Simulation summary

hexagonal NbN [P63mc, no. 186] was studied in WC, where its density of electronic states g(E) within roughly 0.2 eV on either side of the Fermi level equals 0.296 states/eV per atom and its average Fermi velocity equals 3.214 10⁵ m/s.
Within GGA-PBE, hexagonal NiCo2SiGe [P-6m2, no. 187] (ε_biax = -3% in the (0001) plane) is found to have a density of electronic states g(E) within roughly 0.2 eV on either side of the Fermi level of 0.746 states/eV per atom, a strain-induced change in total energy of 29.59 meV atom⁻¹ and a half-trace of the in-plane stress tensor (compression negative) of -13.44 GPa.